Calculated properties

With r2SCAN, we obtain for CaI2 (Pbcn) a net magnetic moment of 0.00 μB/atom.
Experiment gives Mn2RuGa (C1b, F-43m) a saturation moment per atom of 0.1 μB (cubic film). With r2SCAN, we obtain for intermetallic Mn₂RuGa (F-43m) a net magnetic moment of 0.00 μB/atom.
Calculations on ThFe₂Ge₂ (thorium iron germanide) (I4/mmm) with r2SCAN yield a net magnetic moment of 0.00 μB/atom.
With r2SCAN, we obtain for In₄Si (indium silicide) (P-43m) a net magnetic moment of 0.00 μB/atom.
With r²SCAN+rVV10, we obtain for Sc₂Si₂N₄Se (R-3m) a net magnetic moment of 0.00 μB/atom.
With r2SCAN, we obtain for Ti5CoC5 (P4/nmm) (remark: the magnetic order is undecided) a net magnetic moment of 0.18 μB/atom.
With r²SCAN+rVV10, we obtain for GaSiAsO₅ (C2/c) a net magnetic moment of 0.00 μB/atom.
Calculations on intermetallic SrCoPd (P-3m1) with r2SCAN (remark: the magnetic order is undecided) yield a net magnetic moment of 0.63 μB/atom.
Calculations on YSc₂Ge (yttrium scandium germanide) (Cmcm) with r2SCAN yield a net magnetic moment of 0.00 μB/atom.
With r2SCAN, we obtain for YAl(BO₃)₂ (R-3) a net magnetic moment of 0.00 μB/atom.
With r2SCAN, we obtain for intermetallic Ca₂NiAg (C2/m) (remark: the magnetic order is undecided) a net magnetic moment of 0.03 μB/atom.
Calculations on Mg₃NiSb (magnesium nickel antimonide) (P6₃/m) with r²SCAN+rVV10 (remark: the magnetic order is undecided) yield a net magnetic moment of 0.00 μB/atom.